First-principles data

crystal	symmetry	case	method	remark	formation energy [eV]
enargite-type Cu₃PS₄	-	neutral hydrogen interstitial, 32-atom supercell, referenced to the pure elements	PBE+D3(BJ)	doubtful: it includes the strain energy of another functional's geometry	1.3
LiCrO2	C2/m	neutral O vacancy, 32-atom cell, from the pure elements	DFT-r2SCAN	doubtful: it includes the strain energy of another functional's geometry	5.4
Ga4Al2N5P	P3m1	neutral Al vacancy (next to 1 N), 36-atom cell, from the pure elements	PET-OMat-S (machine-learned potential)	-	0.9
cubic Si₄Ge₃C	P-43m, no. 215	neutral silicon-on-carbon antisite, 32-atom supercell, referenced to the pure elements	MACE-MPA-0 (machine-learned potential)	-	-1.0
β-Li₃PO₄	-	neutral oxygen vacancy (site 1 of 3), 32-atom supercell, referenced to the pure elements	MACE-MPA-0+D3(BJ) (machine-learned potential)	-	5.8
NiSi3P4	Fmm2	neutral P-on-Ni antisite, under +0.75% of biaxial strain in the (110) plane, 32-atom cell, from the pure elements	MACE-MPA-0 (machine-learned potential)	-	3.2
SnSi7	P-4m2	neutral Si vacancy (site 3 of 4), 32-atom cell, Si-rich	PET-OMAD-S (machine-learned potential)	-	3.3
cubic ordered Ge₀.₁₂₅Si₀.₈₇₅	P-43m, no. 215	neutral copper interstitial, 32-atom host supercell, Si-rich regime	DFT-PBEsol	-	1.4
LiF2H	R-3m	neutral H vacancy, under -2% of biaxial strain in the (0001) plane (on the ordered crystal's own axes), 32-atom cell, from the pure elements	r2SCAN+D3(BJ)	doubtful: it includes the strain energy of another functional's geometry	4.1
rocksalt HfN	-	neutral nitrogen vacancy, 32-atom host supercell, Hf-rich regime	PET-OMAD-S (machine-learned potential)	-	-0.6
tetragonal NaZnAs	P4/nmm, no. 129	neutral oxygen interstitial, 24-atom supercell, referenced to the pure elements	revPBE+D3(BJ)	doubtful: it includes the strain energy of another functional's geometry	-1.3
orthorhombic Ti₂CoNi₃Si₆	Amm2, no. 38	neutral nickel vacancy (site 1 of 2), 24-atom supercell, referenced to the pure elements	PET-OMat-S (machine-learned potential)	-	2.1
monoclinic Si₅C₃Ge₂	Cm, no. 8	neutral germanium-on-silicon antisite (site 5 of 5), 30-atom supercell, referenced to the pure elements	PBE+D3(BJ)	doubtful: it includes the strain energy of another functional's geometry	0.5
GaN	-	neutral gallium self-interstitial, 36-atom host supercell, Ga-rich regime	DFT-PBE	doubtful: it includes the strain energy of another functional's geometry	9.6
rhombohedral Hf₄WC₅	R-3m, no. 166	neutral hafnium vacancy (site 1 of 2), 30-atom supercell, referenced to the pure elements	DFT-PBEsol	-	7.7
ST12 Ge	-	neutral lattice vacancy (site 1 of 2), 24-atom supercell, referenced to the pure elements	DFT (LDA)	doubtful: it includes the strain energy of another functional's geometry	2.2
tetragonal Cu₂HgSnS₄	I-42m, no. 121	neutral sulfur-on-tin antisite, 32-atom supercell, referenced to the pure elements	SCAN	doubtful: it includes the strain energy of another functional's geometry	3.1
trigonal ordered Ga₀.₅Al₀.₅N	P3m1, no. 156	neutral nitrogen vacancy (next to 1 Al and 3 Ga), 32-atom supercell, referenced to the pure elements	DFT-PBEsol	-	4.0
rhombohedral ZnCdC₂O₆	R-3, no. 148	neutral zinc-on-cadmium antisite, 40-atom supercell, referenced to the pure elements	PBE+D3	doubtful: it includes the strain energy of another functional's geometry	0.1
triclinic Ge₃Si₄	P1, no. 1	neutral silicon-on-germanium antisite (site 1 of 6), 28-atom host supercell, Si-rich regime	AM05	doubtful: it includes the strain energy of another functional's geometry	0.0
tetragonal Y₃Si₂F	P-4m2, no. 115	neutral yttrium vacancy (16-fold site), 24-atom supercell, referenced to the pure elements	DFT-PBEsol	-	2.5
FeB-type TiSi	Pnma, no. 62	neutral silicon vacancy, 32-atom host supercell, Si-rich regime	DFT-r2SCAN	-	2.8
monoclinic PbGe₃Te₄	Cm, no. 8	neutral lead-on-tellurium antisite (site 2 of 3), 24-atom supercell, referenced to the pure elements	AM05	doubtful: it includes the strain energy of another functional's geometry	1.6
rhombohedral GaAlPSb	R3m, no. 160	neutral gallium vacancy, 28-atom supercell, referenced to the pure elements	DFT (LDA)	-	1.7
monoclinic Sc₃InAl₂N₆	C2, no. 5	neutral aluminum vacancy (site 2 of 2), 36-atom supercell, referenced to the pure elements	DFT-PBEsol	doubtful	7.8
B2 TiOs	Pm-3m	neutral Os vacancy, 32-atom cell, Os-rich	TPSS	doubtful: it includes the strain energy of another functional's geometry	2.8
tetragonal Pd₂Ni₃	I4/mmm, no. 139	neutral nickel vacancy (next to 4 Ni and 8 Pd), 25-atom host supercell, Pd-rich regime	PET-OMat-S (machine-learned potential)	-	1.1
KLaAl8	C2/m	neutral Al vacancy (site 1 of 4), 30-atom cell, from the pure elements	PET-OMAD-S (machine-learned potential)	-	0.7
spinel GeFe₂O₄	-	neutral iron vacancy, 28-atom supercell, referenced to the pure elements	DFT-PBEsol	doubtful	-0.1
tetragonal Ga₂S₂Te	I4₁md, no. 109	neutral gallium vacancy, 30-atom supercell, referenced to the pure elements	PET-OMat-S (machine-learned potential)	-	2.5
monoclinic ordered Sb₂Se₁.₅Te₁.₅	Pm, no. 6	neutral selenium-on-antimony antisite (next to 4 Se and 2 Te), 40-atom supercell, referenced to the pure elements	DFT-PBE	doubtful: it includes the strain energy of another functional's geometry	1.0
antifluorite Li₂S	-	neutral hydrogen interstitial, 48-atom host supercell, S-rich regime	DFT-PBEsol	-	1.9